NaCaCrF6 (P6322) was studied in r2SCAN+U (remark: the magnetic order is undecided), where its net magnetization equals 0.33 μB per atom. beta-cristobalite AlPO4 (F-43m) was studied in DFT (PBE), where its net magnetization equals 0.00 μB per atom. Within DFT (r2SCAN), NaTmF4 (Cmcm) (remark: 4f moments left out) is found to have a net magnetization of 0.00 μB per atom. Cu2MgTe2 (R-3m) was studied in r2SCAN+rVV10, where its net magnetization equals 0.00 μB per atom. CsRb4AgBi2 (R-3m) was studied in r2SCAN+rVV10, where its net magnetization equals 0.00 μB per atom. MgTiIrAl (F-43m) was studied in DFT (r2SCAN), where its net magnetization equals 0.00 μB per atom. Ba2CoSbO6 (C2/c) was studied in DFT (PBEsol), where its net magnetization equals 0.00 μB per atom. ZnO was studied in DFT (r2SCAN), where its net magnetization equals 0.00 μB per atom. In the lab, ZnO (P63mc) shows a saturation moment per atom of 0.0045 μB (298 K, defect-induced, 480 nm sputtered oxygen-tuned film; thicker films diamagnetic, SQUID magnetometry). Cu3Au-type VIr3 was studied in DFT (r2SCAN), where its net magnetization equals 0.00 μB per atom. Mo2IrB2 (Pnnm) was studied in DFT (r2SCAN), where its net magnetization equals 0.00 μB per atom. PbFeSbBr7 (P-1) was studied in r2SCAN+rVV10 (remark: the magnetic order is undecided), where its net magnetization equals 0.40 μB per atom. Ga(OH)3 (Cc) was studied in r2SCAN+U+rVV10, where its net magnetization equals 0.00 μB per atom.